Formula & Space group & System & Functional & Remark & Result \\
\hline
ordered Sb2S1.5Se0.5Te & Cm & substitutional Sn impurity at the Sb site (Sn_Sb) (next to 6 Te), 1/12 substitution & r²SCAN+D3(BJ) & - & computed gap between the highest occupied and lowest unoccupied levels 0.000 eV \\
In5N2PAs2 & R3m & - & DFT-HSE06 & - & computed E_gap 0.00 eV \\
MgV2Ga4 & I4/mmm & substitutional Mo impurity at the vanadium site (Mo_V), 1/8 substitution & DFT-PBEsol & doubtful: the cells may be in different spin or electronic states, so their differences needn't come from the stated change & ΔE_sub 0.16 eV \\
Rh3Ni7(100) surface & C2/m & 12.7 Å thick film & DFT-r2SCAN & doubtful & surface energy γ 2.50 J/m^2 \\
InAuNiSn & P3m1 & neutral interstitial In (In_i), pure-element reservoirs, 36-atom supercell & optPBE-vdW & doubtful: it includes the strain energy of another functional's geometry & formation enthalpy 1.79 eV \\
ordered HfPtZn0.5Cd0.5 & P-1 & - & DFT-r2SCAN & - & V/N 17.8 Å3/atom \\
MnP-type palladium monosilicide(110) surface & Pnma & 5.8 Å thick film & rev-vdW-DF2 & - & average DOS within approximately ±0.2 eV of the Fermi level 0.446 states/eV per atom \\
Sr4SbBr5(010) surface & C2/m & 9.2 Å thick film & DFT-r2SCAN & - & conduction band minimum below the vacuum level 2.41 eV \\
YPt2Si(100) surface & Pnma & 10.9 Å thick film & DFT-PBEsol & - & surface energy γ 2.02 J/m^2 \\
InGaAl4SbAs5 & Cm & - & GAM & - & enthalpy of formation 0.10 eV per atom \\
NbGa & I41/amd & (001) surface, 14.8 Å film & DFT-r2SCAN & - & average DOS within approximately ±0.2 eV of the Fermi level 0.621 states/eV per atom \\
BaAl2S2Se2 & Cccm & - & PBEsol+D3 & - & computed largest eigenvalue gap in the neighborhood of the Fermi level 3.519 eV; computed gap between the highest occupied and lowest unoccupied levels 3.519 eV \\
AgAl & P21/m & neutral interstitial O atom (O_i), in the silver-rich limit, using a cell of 32 atoms & r²SCAN+rVV10 & doubtful: it includes the strain energy of another functional's geometry & formation enthalpy -3.32 eV \\
Ra2AuO3 & Immm & - & DFT-PBEsol & - & V/N 19.3 Å3/atom \\
Ti3VGe4Si4 & C2 & neutral interstitial H atom (H_i), supercell size: 36 atoms & HSE12 & - & average DOS within approximately ±0.4 eV of the Fermi level 0.214 states/eV per atom \\
Nb3MoRu(001) surface & Cmcm & 9.0 Å thick film & optPBE-vdW & - & WF 4.54 eV \\